Simulation summary

r2SCAN on r2SCAN+rVV10 geometries gives a surface N atom (bonded to 3 Si, and to Hf of the adsorbate; 1.4 Å below the adsorbate-free surface's top heavy atom) beside intact adsorbed HfI4 on amorphous Si3N4 with NH2 and NH surface densities of 4.3 and 4.3 nm⁻², respectively (coverage 0.86 per nm²) (remark: one small patch, and a learned potential made the glass; the surface is metastable, as it has a lower form; at best metastable, as a reacted form is lower) an atoms-in-molecules (AIM) charge on N in the ground state of -2.24 e and a Q_Bader of N (final state, incl. core-hole charge) of -1.72 e.